First-principles data

Within CCSD(T)//ωB97X-D3(BJ), the gas-phase protolysis SiH2(OCH3)2 + H2 → SiH3OCH3 + CH3OH (remark: the same calculation in ωB97M-V missed its lab check on activation energies) is found to have a ΔH‡(298 K) relative to separated reactants on the singlet surface of 221.6 kJ mol⁻¹.